First-principles data

r²SCAN+D3(BJ) gives ordered Mg₀.₂₅Zn₀.₇₅Te (R3m) a V/N of 29.3 Å^3/atom.
r²SCAN+rVV10 gives TiIn4N5 (I-4m2) a V/N of 14.8 Å^3/atom.